{"formula": "Si-I", "case": "Te–Te complex (Te_Si–Te_Si), net spin 1 μB at charge +1 and 0 μB at charge 0", "xc": "HISS", "remark": "depends on the cell's size; such values missed their lab check", "Eem for electron capture at q = +1 (vertical, if radiative) [eV]": 0.07, "E_opt (vertical), electron photoionization to the conduction band from charge 0 [eV]": 0.09, "vertical photoluminescence energy for hole capture at charge 0 [eV]": 1.32, "vertical photoionization energy for hole emission from charge state +1 [eV]": 1.35}
{"formula": "reaction AlH3(N(CH3)3)* → AlH2(N(CH3)3)* + H* on Al/Ni-terminated NiAl(110) precovered with 3.7 (Cp) per nm²", "case": "1.64 nm² cell", "xc": "r²SCAN+rVV10//rev-vdW-DF2", "remark": "the same calculation in rev-vdW-DF2 missed its lab check on clean surfaces' barriers; the layer rearranges into a higher form than its reference, and a lower one may exist", "energy barrier for the surface reaction from the adsorbed initial state [eV]": 0.09, "energy of the activated complex relative to the reactant in the gas phase [eV]": -1.13}
{"formula": "Cl hopping along the coincidence-site interface of Rh(111) with Si-terminated cubic 3C-SiC(111)", "case": "matched at 4:3 surface cells, rotated by 30°, SiC strained by 0.7% and 0.7%", "xc": "r²SCAN", "remark": "this method missed its lab check; an idealized interface", "energy change on segregation from the lowest-energy site in bulk Rh (negative if energetically favourable) [eV]": -1.19}
{"formula": "the aqueous cleavage of the Al-O bond of Al(OH)2(H2O)-OAl(OH)2(H2O) (a cluster model of Al2O3) by Cl⁻", "case": "3 further explicit waters, etchant at 1 mol/L, a path on which the metal first binds the new group", "xc": "PBE0-D3(BJ)/SMD//B3LYP-D4", "remark": "this method missed its lab check; includes the metal's uptake of water; the metal may hold too few waters; forms with a further bridge, which can be much lower, were left out", "free energy at 25 °C of the intermediate with the bond unbroken and a new non-aqua ligand on the metal centre, relative to the isolated reactants [kJ mol⁻¹]": 1.0, "Gibbs free energy of the product complex relative to the separated reactants at 25 °C [kJ mol⁻¹]": 9.8}
{"formula": "the reaction Ti(CH3)2Cp2* → Ti(cyclo[CCHCHCHCH])(CH3)2(Cp)* + H* on Si-terminated C54-TiSi2(111) precovered with 8.8 Si per nm²", "case": "1.82 nm² cell", "xc": "harmonic transition-state theory on rev-vdW-DF2", "remark": "this method missed its lab check on clean surfaces' barriers; the search may have missed a lower arrangement of the layer; may be too fast, as any rise to the separated fragments isn't counted", "log10 of the reactive sticking coefficient at 300 °C": -6.0}
{"formula": "monolayer SnSe2 on a polar monolayer of α-In2Se3-type Al2Se3", "case": "1×1 on 1×1 cells, the polar layer strained to fit, the polar layer's dipole towards SnSe2, which lies on its fourfold side", "xc": "rev-vdW-DF2", "remark": "not checked against measurements; rough, as the gap is nearly or fully closed", "computed band-gap energy [eV]": 0.0}
{"formula": "lone rhenium atom on a free-standing one-layer 1T-HfSe2 membrane with two Se vacancies, one in each face and as near each other as possible", "xc": "HSE06+rVV10 on r²SCAN+rVV10 geometries", "remark": "not checked against measurements; the empty opening is metastable; leaving the opening costs more", "penetration barrier through the sheet from the landing site [eV]": 1.33}
{"formula": "interstitially incorporated Ir in amorphous Zr2Al2O7", "case": "mean over cells' lowest sites", "xc": "r²SCAN+rVV10 on r²SCAN geometries", "remark": "not checked against measurements; a learned potential made the glass", "E(+/3+) - E_VBM [eV]": 1.53, "E(-/+) - E_VBM [eV]": 2.89}
{"formula": "W(CH2)(CH3)5 adsorbed on W(110)", "xc": "RPBE//rev-vdW-DF2", "remark": "the same calculation in rev-vdW-DF2 missed its lab check; some starts fell apart, so it may be short-lived", "ΔEf (vs. W(s), CH4(g), H2(g)) [eV]": 6.84}
{"formula": "a free-standing (101) film of 6 cation layers cut from tetragonal (P42/nmc) ZrO2", "case": "indexed on a 3.6 × 3.6 × 5.2 Å cell, bare, doped with 1 Hf for Zr per 45 Å² cell, dopants in the second cation layer", "xc": "r²SCAN on r²SCAN+rVV10 geometries", "remark": "the same calculation in r2SCAN+rVV10 missed its lab check", "segregation energy from the film's middle (negative if favorable) [eV per Hf]": -0.008}
{"formula": "gaseous RuH(iPr-amd)(CO)2", "case": "name: dicarbonyl(N,N'-diisopropylacetamidinato)hydridoruthenium", "xc": "ωB97M-V//ωB97X-D3(BJ)", "remark": "not checked against measurements", "IP_vert [eV]": 7.28, "AIE [eV]": 7.02, "vertical EA [eV]": 0.48, "adiabatic electron affinity (AEA) [eV]": 0.78, "VDE of the anion [eV]": 1.53}
{"formula": "hydroxylated (-111) surface of monoclinic HfO2 with 2.3 terminal OH/nm² and 2.3 bridging OH/nm²", "case": "band of the Hf-O stretch of OH bonded to Hf (one mode per cell) at the reacting site after the step O-H* + RuCp2 → O-Ru(C5H5)* + CpH, 1.3 nm² cell", "xc": "r²SCAN+rVV10", "remark": "the product may have lower forms", "bond length averaged over the stretching bonds [Å]": 2.027, "Cartesian interatomic force constant along the bond [eV/Å²]": 13.0}
{"formula": "gaseous Li(allyl)", "case": "name: (allyl)lithium", "xc": "binary-encounter-Bethe (BEB) theory on G0W0 levels//ωB97X-D3(BJ)", "remark": "not checked against measurements", "electron-impact total ionization cross section (TICS) at 8 eV [Å²]": 0.396, "electron-impact total ionization cross section (TICS) at 10 eV [Å²]": 1.10, "electron-impact total ionization cross section (TICS) at 12 eV [Å²]": 1.83, "electron-impact total ionization cross section (TICS) at 15 eV [Å²]": 3.31, "electron-impact total ionization cross section (TICS) at 20 eV [Å²]": 5.72, "electron-impact total ionization cross section (TICS) at 30 eV [Å²]": 8.85}
{"formula": "SiO2 film on the Si(110) substrate", "case": "interstitial H (charge -1; 8.4 Å into the Si from the interface; nearest its centre are H at 0.0 Å, Si at 1.7 Å and Si at 2.4 Å) in a stack", "xc": "PBEsol on HSE06 geometries", "remark": "atoms' shifts narrowly missed their lab check; one small model of the interface", "defect-induced Si 2p core-level binding-energy shift without final-state effects, for an individual atom 4.2 Å from the defect centre [eV]": -0.55, "change in Si 2p binding energy on introducing the defect (initial-state model, 5-atom average at 4.4 Å from the defect centre) [eV]": -0.26}
{"formula": "PtSSe over PtS2 (S, Pt and Se planes from the bottom up) under AbC AbC-to-AbC BcA sliding", "case": "sites lettered from the bottom, anions in capitals, strained to a common lattice", "xc": "LDA", "remark": "not checked against measurements", "peak shear stress τ_max, sliding from the AbC AbC stacking [MPa]": 2805}
{"formula": "SrTiO3 glass", "case": "reaction Ti-O + HCl → Ti-Cl + H-O of one molecule with one Ti-O bond, at one 1.83 Å bond picked as typical, with the attacked Ti bonded to 5 O, and the leaving O to 2 Ti and 2 Sr at angles of 90°, 94° and 129° to the bond", "xc": "rev-vdW-DF2 on r²SCAN+rVV10 geometries", "remark": "the same calculation in r2SCAN+rVV10 missed its lab check on reaction energies; a learned potential made the glass; other bonds change too; the search is unsure in glasses with a metal; the molecule falls apart with no barrier; the attacked bond doesn't fully break", "net reaction energy E_rxn (reference: molecule in vacuum and empty glass matrix, negative values favorable) [eV]": 0.40}